DFT (r2SCAN) gives a Ga atom (with a share of the trapped electrons; neighbours O at 1.89, 1.97 and 2.03 Å; nearest metal Zn at 2.46 Å; 2.71 Å from the defect) at interstitial H (charge -1; as a hydroxyl; nearest metals In at 2.6 Å, In at 2.6 Å, Ga at 2.7 Å, Ga at 2.8 Å and In at 2.8 Å) in InGaZnO₄ in a low-density amorphous state at 5.24 g/cm³ (remark: not checked against measurements; a learned potential made the glass; metals trap two of the electrons, and in HSE06 such forms are almost never as stable as charge +1; without the cell's charged background, about 0.2 eV higher per unit of positive charge; with the core hole its sign may differ) an initial-state Ga 1s binding-energy shift (relative to its element's mean in the defect-free film) of 0.10 eV and an initial-state Ga 1s binding-energy shift (relative to the same atom without the defect) of -0.44 eV.